Relaxed structures from a DFT study of these cases:
- solid Rh(C8H13O3)3 (C8H13O3 has SMILES CC([O-])=CC(=O)OC(C)(C)C); molecular crystal, hypothetical packing copied from the Fe analogue
- gaseous Rh(C8H13O3)3 (C8H13O3 has SMILES CC([O-])=CC(=O)OC(C)(C)C); hypothetical packing copied from the Fe analogue

They can include metastable forms, forms that only their symmetry keeps from distorting, and reference structures, such as a clean host or a free molecule. Many lattices were held, and may come from another functional.

The crystal (Rh(C8H13O3)3), relaxed in rev-vdW-DF2 with the lattice free:
{"group": "P2_1/c", "cell": {"a": 9.459, "b": 16.078, "c": 18.227, "beta": 109.02}, "sites": [["C", "4e", 0.019, 0.6269, 0.005], ["C", "4e", 0.0325, 0.5581, 0.4106], ["C", "4e", 0.0438, 0.6806, 0.6992], ["C", "4e", 0.062, 0.0859, 0.1628], ["C", "4e", 0.0623, 0.1469, 0.7693], ["C", "4e", 0.0928, 0.1882, 0.5245], ["C", "4e", 0.1443, 0.6141, 0.982], ["C", "4e", 0.1477, 0.6035, 0.4621], ["C", "4e", 0.1604, 0.7344, 0.737], ["C", "4e", 0.1714, 0.069, 0.3382], ["C", "4e", 0.2466, 0.5632, 0.5354], ["C", "4e", 0.2482, 0.0167, 0.7175], ["C", "4e", 0.2581, 0.55, 0.0247], ["C", "4e", 0.2598, 0.0471, 0.2842], ["C", "4e", 0.2641, 0.7359, 0.1946], ["C", "4e", 0.2884, 0.0583, 0.7971], ["C", "4e", 0.3026, 0.1703, 0.0091], ["C", "4e", 0.3423, 0.5348, 0.8097], ["C", "4e", 0.3431, 0.2385, 0.5275], ["C", "4e", 0.3531, 0.5067, 0.3602], ["C", "4e", 0.3687, 0.1152, 0.2787], ["C", "4e", 0.3954, 0.1315, 0.8061], ["C", "4e", 0.4168, 0.223, 0.6142], ["C", "4e", 0.4436, 0.2073, 0.4828], ["H", "4e", 0.005, 0.5865, 0.0502], ["H", "4e", 0.0199, 0.0067, 0.9245], ["H", "4e", 0.0348, 0.6601, 0.6408], ["H", "4e", 0.0934, 0.0181, 0.3381], ["H", "4e", 0.1095, 0.1277, 0.3222], ["H", "4e", 0.1608, 0.5306, 0.2116], ["H", "4e", 0.205, 0.0035, 0.5427], ["H", "4e", 0.2095, 0.0615, 0.6697], ["H", "4e", 0.2221, 0.0032, 0.0379], ["H", "4e", 0.2282, 0.7433, 0.6339], ["H", "4e", 0.2319, 0.5942, 0.5865], ["H", "4e", 0.232, 0.1468, 0.0419], ["H", "4e", 0.2437, 0.1614, 0.9466], ["H", "4e", 0.249, 0.0758, 0.3977], ["H", "4e", 0.2661, 0.5842, 0.8152], ["H", "4e", 0.2682, 0.6674, 0.196], ["H", "4e", 0.2787, 0.561, 0.3522], ["H", "4e", 0.3143, 0.1763, 0.266], ["H", "4e", 0.3231, 0.5289, 0.9881], ["H", "4e", 0.336, 0.5789, 0.0774], ["H", "4e", 0.3485, 0.5152, 0.2134], ["H", "4e", 0.3499, 0.1782, 0.7605], ["H", "4e", 0.353, 0.2486, 0.1483], ["H", "4e", 0.3644, 0.5715, 0.5394], ["H", "4e", 0.3703, 0.0198, 0.9182], ["H", "4e", 0.3785, 0.7418, 0.7247], ["H", "4e", 0.3872, 0.2144, 0.4199], ["H", "4e", 0.3973, 0.5547, 0.7679], ["H", "4e", 0.4069, 0.1337, 0.0252], ["H", "4e", 0.417, 0.1, 0.2328], ["H", "4e", 0.4178, 0.1609, 0.8633], ["H", "4e", 0.4269, 0.1557, 0.626], ["H", "4e", 0.4289, 0.5264, 0.8667], ["H", "4e", 0.4507, 0.7424, 0.9998], ["H", "4e", 0.4608, 0.1192, 0.3342], ["H", "4e", 0.4618, 0.528, 0.3573], ["H", "4e", 0.4694, 0.7493, 0.8677], ["H", "4e", 0.4711, 0.1411, 0.4957], ["H", "4e", 0.4973, 0.6091, 0.6977], ["O", "4e", 0.0664, 0.1585, 0.1918], ["O", "4e", 0.0799, 0.1667, 0.7051], ["O", "4e", 0.0942, 0.2447, 0.5739], ["O", "4e", 0.1527, 0.0883, 0.8137], ["O", "4e", 0.1554, 0.0274, 0.2051], ["O", "4e", 0.1789, 0.6522, 0.9274], ["O", "4e", 0.1855, 0.68, 0.4543], ["O", "4e", 0.195, 0.7374, 0.3075], ["O", "4e", 0.2073, 0.1849, 0.496], ["Rh", "4e", 0.0566, 0.7475, 0.87]]}

A free molecule (24 C, 39 H, 9 O and 1 Rh atoms), relaxed in rev-vdW-DF2:
73
pbc="F F F"
H 3.163 1.018 3.139
H 1.78 -2.614 -3.304
H -1.717 3.83 -1.778
H 4.434 3.448 1.063
H 4.015 3.134 2.778
H 2.964 4.16 1.749
H 4.613 -0.661 -3.309
H 4.074 -2.369 -3.392
H 4.776 -1.7 -1.884
H 1.019 4.14 -3.801
H -0.769 4.26 -3.838
H 0.074 2.858 -4.576
H -0.524 -1.603 3.4
H -0.641 -3.25 2.728
H -0.41 -1.858 1.632
H 1.716 -2.846 0.632
H 1.589 -4.301 1.66
H 3.067 -3.306 1.711
H 2.787 -3.187 4.228
H 1.256 -4.106 4.157
H 1.298 -2.494 4.928
H -2.174 0.043 -2.554
H -3.654 -0.793 -3.102
H -2.242 -0.691 -4.184
H -1.901 -3.242 -0.716
H -3.449 -2.389 -0.953
H -1.986 -1.466 -0.505
H -3.736 -3.31 -3.289
H -2.249 -4.263 -3.014
H -2.379 -3.207 -4.447
H -4.591 3.016 1.379
H -3.576 4.263 2.154
H -4.184 2.884 3.114
H -0.536 2.079 2.578
H -1.173 3.74 2.764
H -1.793 2.429 3.8
H -3.62 0.724 0.879
H -3.328 0.559 2.63
H -1.989 0.295 1.477
O 2.039 -1.142 2.871
O -0.602 -2.297 -2.833
O -2.199 2.926 0.447
O 1.347 -0.518 0.815
O -0.103 -0.505 -1.555
O -0.408 1.564 0.273
O 2.327 2.204 0.122
O 2.826 0.018 -1.519
O 1.011 1.965 -2.312
C 1.989 -0.228 1.876
C 0.309 -1.452 -2.3
C -1.136 2.468 -0.251
C 2.682 0.972 2.164
C 1.645 -1.75 -2.656
C -0.976 3.077 -1.517
C 2.816 2.067 1.313
C 2.777 -1.034 -2.272
C 0.041 2.814 -2.433
C 3.609 3.267 1.768
C 4.135 -1.481 -2.752
C 0.079 3.571 -3.737
C -0.146 -2.273 2.612
C 1.971 -3.269 1.611
C 1.698 -3.1 4.102
C -2.553 -0.807 -3.134
C -2.359 -2.314 -1.093
C -2.64 -3.304 -3.384
C -3.804 3.188 2.127
C -1.436 2.671 2.786
C -2.884 0.895 1.679
C 1.365 -2.459 2.757
C -2.057 -2.143 -2.582
C -2.553 2.384 1.783
Rh 1.184 0.799 -0.706

A free molecule (24 C, 39 H, 9 O and 1 Rh atoms), relaxed in rev-vdW-DF2:
73
pbc="F F F"
H 2.961 -3.322 -1.029
H -3.884 -1.782 1.613
H -0.843 2.568 -3.682
H 1.302 -3.89 -3.981
H 2.954 -3.745 -3.298
H 2.246 -2.42 -4.278
H -2.593 -4.726 0.369
H -3.79 -4.198 -0.825
H -4.124 -3.972 0.922
H -3.017 0.181 -4.852
H -2.842 1.955 -4.662
H -3.92 1.018 -3.578
H 3.219 -3.801 3.299
H 3.123 -2.446 4.46
H 4.19 -2.327 3.032
H 1.276 -0.108 2.151
H 3.061 -0.192 2.245
H 2.086 -0.259 3.736
H -0.111 -2.214 2.53
H 0.615 -2.469 4.142
H 0.715 -3.755 2.913
H -2.292 2.462 -0.055
H -2.841 3.826 0.959
H -4.016 2.609 0.399
H -1.133 1.363 3.363
H -1.058 3.057 2.813
H -0.589 1.741 1.7
H -3.484 3.475 3.378
H -3.537 1.817 4.043
H -4.729 2.324 2.815
H 3.993 4.187 -1.466
H 2.36 4.836 -1.79
H 3.243 3.966 -3.073
H 2.963 0.558 -1.492
H 3.512 1.449 -2.942
H 4.345 1.685 -1.385
H 1.356 3.548 0.155
H 3.011 3.004 0.537
H 1.704 1.802 0.343
O 2.379 -2.548 1.221
O -3.154 0.545 1.844
O 1.196 2.608 -2.325
O 0.567 -1.496 0.382
O -1.615 0.214 0.226
O 0.603 0.642 -1.389
O 0.34 -1.906 -2.557
O -1.737 -2.564 -0.835
O -1.966 -0.36 -2.508
C 1.596 -2.215 0.17
C -2.556 -0.263 0.939
C 0.331 1.575 -2.212
C 2.049 -2.73 -1.067
C -3.077 -1.578 0.911
C -0.801 1.68 -3.054
C 1.426 -2.564 -2.303
C -2.668 -2.606 0.064
C -1.835 0.752 -3.159
C 2.032 -3.199 -3.53
C -3.345 -3.952 0.15
C -2.965 1.007 -4.126
C 3.224 -2.705 3.396
C 2.121 -0.567 2.679
C 0.734 -2.665 3.065
C -2.981 2.755 0.746
C -1.285 2.027 2.497
C -3.682 2.421 3.135
C 3.045 4.001 -1.992
C 3.363 1.513 -1.853
C 2.099 2.755 -0.028
C 2.074 -2.093 2.601
C -2.739 1.958 2.028
C 2.438 2.683 -1.517
Rh -0.644 -0.925 -1.13
